Computed values

With rev-vdW-DF2, we obtain for Hf₂ZrTi₃N₆ [#12] (remark: doubtful: it includes the strain energy of another functional's geometry) an energy relative to the composition-weighted average of HfTiN₂ and ZrTiN₂ in their R3̄m forms of 0.638 meV/atom.